DFT results

clean Ir(111), ordered monolayer of the thiol C6H5F9S (R-SH → RS* + ½ H2, R = 1H,1H,2H,2H-perfluorohexyl), packing density 2.24 molecules/nm², 1 per supercell by r²SCAN+rVV10 on rev-vdW-DF2 geometries (remark: not checked against measurements) → substrate work function before coating 5.64 eV